With DFT-PBE, we obtain for MnP-type NiSi (space group Pnma) (+1% biaxial strain in the (001) plane) a largest Si–ligand distance in the first coordination shell of 2.695 Å and an out-of-plane strain normal to (001) of -0.883 %.